Simulation summary

r2SCAN run on orthorhombic HfMoNb2 (space group Immm) finished: spectral reflectance R(λ) at 450 nm = 53 %, spectral reflectance R(λ) at 550 nm = 55 %, spectral reflectance R(λ) at 633 nm = 58 %, spectral reflectance R(λ) at 650 nm = 58 %
r2SCAN run on hexagonal HgPdSm (space group P-62m) finished: spectral reflectance R(λ) at 450 nm = 44 %, spectral reflectance R(λ) at 550 nm = 48 %, spectral reflectance R(λ) at 633 nm = 51 %, spectral reflectance R(λ) at 650 nm = 51 %
r2SCAN run on orthorhombic MgNbSc2 (space group Cmmm) finished: spectral reflectance R(λ) at 450 nm = 54 %, spectral reflectance R(λ) at 550 nm = 58 %, spectral reflectance R(λ) at 633 nm = 58 %, spectral reflectance R(λ) at 650 nm = 58 %
r2SCAN run on monoclinic AgAuCa2 (space group P21/m) finished: spectral reflectance R(λ) at 450 nm = 56 %, spectral reflectance R(λ) at 550 nm = 58 %, spectral reflectance R(λ) at 633 nm = 59 %, spectral reflectance R(λ) at 650 nm = 61 %
r2SCAN run on Pd4PtSb2 (space group P4/mmm) finished: spectral reflectance R(λ) at 450 nm = 55 %, spectral reflectance R(λ) at 550 nm = 58 %, spectral reflectance R(λ) at 633 nm = 61 %, spectral reflectance R(λ) at 650 nm = 62 %
r2SCAN run on orthorhombic Co5P2Pa (space group Immm) finished: spectral reflectance R(λ) at 450 nm = 54 %, spectral reflectance R(λ) at 550 nm = 60 %, spectral reflectance R(λ) at 633 nm = 59 %, spectral reflectance R(λ) at 650 nm = 59 %
r2SCAN run on tetragonal LaPd4Si4Sr (space group P4/mmm) finished: spectral reflectance R(λ) at 450 nm = 34 %, spectral reflectance R(λ) at 550 nm = 47 %, spectral reflectance R(λ) at 633 nm = 61 %, spectral reflectance R(λ) at 650 nm = 62 %
r2SCAN run on tetragonal LaPRu2Sn (space group P4/nmm) finished: spectral reflectance R(λ) at 450 nm = 46 %, spectral reflectance R(λ) at 550 nm = 51 %, spectral reflectance R(λ) at 633 nm = 56 %, spectral reflectance R(λ) at 650 nm = 56 %
r2SCAN run on Dy2Ru3Ge5 (space group Ibam) finished: spectral reflectance R(λ) at 450 nm = 44 %, spectral reflectance R(λ) at 550 nm = 45 %, spectral reflectance R(λ) at 633 nm = 43 %, spectral reflectance R(λ) at 650 nm = 44 %
r²SCAN+rVV10 run on cubic Bi12LaRh4 (space group Im-3) finished: spectral reflectance R(λ) at 450 nm = 60 %, spectral reflectance R(λ) at 550 nm = 62 %, spectral reflectance R(λ) at 633 nm = 64 %, spectral reflectance R(λ) at 650 nm = 63 %
r2SCAN run on hexagonal Al12Co4Y3 (space group P63/mmc) finished: spectral reflectance R(λ) at 450 nm = 52 %, spectral reflectance R(λ) at 550 nm = 52 %, spectral reflectance R(λ) at 633 nm = 55 %, spectral reflectance R(λ) at 650 nm = 55 %
r2SCAN run on trigonal AlF9K3Na2 (space group P-3m1) finished: spectral reflectance R(λ) at 450 nm = 2 %, spectral reflectance R(λ) at 550 nm = 1 %, spectral reflectance R(λ) at 633 nm = 1 %, spectral reflectance R(λ) at 650 nm = 1 %
r²SCAN+rVV10 run on tetragonal BiRuV (space group P4/nmm) finished: spectral reflectance R(λ) at 450 nm = 58 %, spectral reflectance R(λ) at 550 nm = 56 %, spectral reflectance R(λ) at 633 nm = 54 %, spectral reflectance R(λ) at 650 nm = 54 %
r2SCAN run on orthorhombic InPt6Sc5 (space group Immm) finished: spectral reflectance R(λ) at 450 nm = 27 %, spectral reflectance R(λ) at 550 nm = 49 %, spectral reflectance R(λ) at 633 nm = 62 %, spectral reflectance R(λ) at 650 nm = 64 %
r2SCAN run on orthorhombic ordered Ta0.5Nb0.5CuAl (space group Amm2) finished: spectral reflectance R(λ) at 450 nm = 51 %, spectral reflectance R(λ) at 550 nm = 55 %, spectral reflectance R(λ) at 633 nm = 58 %, spectral reflectance R(λ) at 650 nm = 59 %
r2SCAN run on trigonal Ga2Ni3PtY2 (space group P3m1) finished: spectral reflectance R(λ) at 450 nm = 50 %, spectral reflectance R(λ) at 550 nm = 49 %, spectral reflectance R(λ) at 633 nm = 59 %, spectral reflectance R(λ) at 650 nm = 60 %
r2SCAN run on cubic HfS8Sc6 (space group Fm-3m) finished: spectral reflectance R(λ) at 450 nm = 5 %, spectral reflectance R(λ) at 550 nm = 42 %, spectral reflectance R(λ) at 633 nm = 64 %, spectral reflectance R(λ) at 650 nm = 67 %
r2SCAN run on orthorhombic NbPt5 (space group Cmmm) finished: spectral reflectance R(λ) at 450 nm = 64 %, spectral reflectance R(λ) at 550 nm = 63 %, spectral reflectance R(λ) at 633 nm = 62 %, spectral reflectance R(λ) at 650 nm = 63 %
r2SCAN run on orthorhombic BaPd5Si3 (space group Cmcm) finished: spectral reflectance R(λ) at 450 nm = 46 %, spectral reflectance R(λ) at 550 nm = 55 %, spectral reflectance R(λ) at 633 nm = 56 %, spectral reflectance R(λ) at 650 nm = 56 %
r2SCAN run on hexagonal B2Rh3Yb (space group P6/mmm) finished: spectral reflectance R(λ) at 450 nm = 43 %, spectral reflectance R(λ) at 550 nm = 49 %, spectral reflectance R(λ) at 633 nm = 53 %, spectral reflectance R(λ) at 650 nm = 54 %
r²SCAN+rVV10 run on orthorhombic SeSn3 (space group Pmm2) finished: spectral reflectance R(λ) at 450 nm = 69 %, spectral reflectance R(λ) at 550 nm = 65 %, spectral reflectance R(λ) at 633 nm = 62 %, spectral reflectance R(λ) at 650 nm = 61 %
r2SCAN run on rhombohedral La6RhRu (space group R-3) finished: spectral reflectance R(λ) at 450 nm = 51 %, spectral reflectance R(λ) at 550 nm = 54 %, spectral reflectance R(λ) at 633 nm = 58 %, spectral reflectance R(λ) at 650 nm = 58 %
r2SCAN run on tetragonal ordered Sr2.5Ca0.5Zn2 (space group P4/mmm) finished: spectral reflectance R(λ) at 450 nm = 60 %, spectral reflectance R(λ) at 550 nm = 59 %, spectral reflectance R(λ) at 633 nm = 65 %, spectral reflectance R(λ) at 650 nm = 65 %
r2SCAN run on monoclinic PSe2Y4Zn (space group P2/m) finished: spectral reflectance R(λ) at 450 nm = 30 %, spectral reflectance R(λ) at 550 nm = 30 %, spectral reflectance R(λ) at 633 nm = 34 %, spectral reflectance R(λ) at 650 nm = 36 %